Task: estimate the PW6B95-D3(BJ)//ωB97X-D3(BJ) result for the ligand-exchange pathway from MoF6 + GeH4 to MoHF5 + GeH3F in the gas phase (remark: not checked against measurements).
Answer: enthalpy of activation at 298 K (singlet pathway, from separated reactants) 102.7 kJ mol⁻¹

Q: What does PBE0-D3(BJ)//ωB97X-D3(BJ) give for the reaction of gaseous Pt(CH3)2(cod) with SiCl4 to give Pt(CH3)(cod)Cl and SiCl3CH3 (cod: 1,5-cyclooctadiene) (remark: not checked against measurements; part of the path wasn't followed, so the barrier may be higher)?
A: The enthalpy of activation at 298 K (singlet pathway, from separated reactants) is 115.2 kJ mol⁻¹.